Computed values

monoclinic BiSb3S2Se2Te2 in #6 by PET-OMat-S+D3(BJ) (machine-learned potential) -> volume per atom 28.0 A^3/atom